InGaZnO4 quenched into the amorphous state at 270 K ps⁻¹, O atom (bonded to 2 In and 2 Ga; 3.30 Å from the defect) at an O vacancy (charge +2; the missing O was bonded to 2 In and 1 Zn; nearest metals Zn at 2.0 Å, In at 2.0 Å, In at 2.6 Å, Ga at 3.1 Å and Ga at 3.2 Å) by r2SCAN (remark: not checked against measurements; a learned potential made the glass; without the cell's charged background, about 0.2 eV higher per unit of positive charge; with the core hole its sign may differ) -> O 1s binding energy shift without final-state effects, relative to the O average in the defect-free film 0.40 eV, initial-state O 1s core-level binding energy shift relative to the same atom in the defect-free structure -0.05 eV
Hf0.5Zr0.5O2:Gd (Pca2₁, 6.25% cation-site substitution, 1.56% of O sites vacant for charge balance), (001) film at +1% biaxial strain, one quasi-random Hf15Zr15Gd2O63 cell by r²SCAN+rVV10 (remark: not checked against measurements; 4f levels left out) -> theoretical energy gap (counting any defect levels) 3.76 eV